Simulation summary

According to HSE06 (on a learned potential's structures, which DFT didn't relax again where its forces were small, with any size correction from that potential's own relaxations, and in HSE06's lattice), triclinic nickel tin fluoride NiSnF$_{4}$ in P$\bar{1}$ has a migration barrier for F by vacancies along the easiest path, by HSE06 of 0.43 eV.
According to HSE06 (on a learned potential's structures, which DFT didn't relax again where its forces were small, with any size correction from that potential's own relaxations, and in HSE06's lattice), monoclinic sodium copper fluoride Na$_{2}$CuF$_{4}$ in P2$_{1}$/c has a migration barrier for F by vacancies along the easiest path, by HSE06 of 0.368 eV.
At the HSE06 (on a learned potential's structures, which DFT didn't relax again where its forces were small, with any size correction from that potential's own relaxations, and in HSE06's lattice) level, orthorhombic sodium zinc fluoride Na$_{2}$ZnF$_{4}$ in Pbam (ion: F, by: vacancy, directions: 1) shows a migration barrier for F by vacancies along the easiest path, by HSE06 of 0.354 eV.
According to HSE06 (on a learned potential's structures, which DFT didn't relax again where its forces were small, with any size correction from that potential's own relaxations, and in HSE06's lattice), Na6CoF8 in Fm-3m has a migration barrier for F by vacancies along the easiest path, by HSE06 of 0.918 eV.
According to HSE06 (on a learned potential's structures, which DFT didn't relax again where its forces were small, with any size correction from that potential's own relaxations, and in HSE06's lattice), monoclinic silver chromium fluoride AgCrF$_{4}$ in P2$_{1}$/c (remark: here with no correction for the supercell's size) has a migration barrier for F by vacancies along the easiest path, by HSE06 of 0.403 eV.
According to a search for hops corrected in HSE06 (with a learned potential, which alone relaxed some or all structures), monoclinic potassium chromium trifluoride (KCrF$_{3}$) in C2/m has a migration barrier for F by vacancies along the easiest path, by HSE06 of 0.419 eV.